Computed values

Calculations on a Ta atom occupying a Sn lattice site in 1T-stannic sulfide (1 in 9) with HSE06+D3(BJ) yield a calculated E_gap (HOMO-LUMO) of 0.000 eV and a max. atomic spin moment ms of 0.432 μB.
Calculations on a (11-20) film of LaYCu2Si2 (about 8 Å thick (on the ordered crystal's own axes)) with HSE06 yield an electron work function of 3.47 eV.
With vdW-DF3-opt2, we obtain for GaAlBAs3 (Imm2, #44) (remark: doubtful) an effective mass of electrons of 0.13 m0.
Calculations on Hf2S (dihafnium sulfide) (P63/mmc, #194) with PBEsol yield a N(E) within ~0.4 eV of EF of 0.467 states/eV per atom.